Calculated properties

Task: estimate the HSE06 hybrid DFT result for an Au_{Hf} center in monoclinic hafnium oxide (space group P2_1/c, monoclinic) (spin-polarized, total moment 0 μB at charge state -1 and 1 μB at charge state -2) (remark: such values missed their lab check).
Answer: Franck–Condon relaxation energy in charge state -1 after a vertical transition from charge state -2 1.34 eV, S_HR in charge state -1, from the geometry of charge state -2 29, effective vibrational energy ħΩ of the charge -1 state along the -1/-2 configuration coordinate 41 meV, Franck–Condon relaxation energy in charge state -2 after a vertical transition from charge state -1 1.39 eV, S_HR in charge state -2, from the geometry of charge state -1 33 and effective vibrational energy ħΩ of the charge -2 state along the -1/-2 configuration coordinate 37 meV